When tetragonal Ca4BiTe2Br [I4/mmm] is calculated with revM06, the calculated energy gap is 3.25 eV.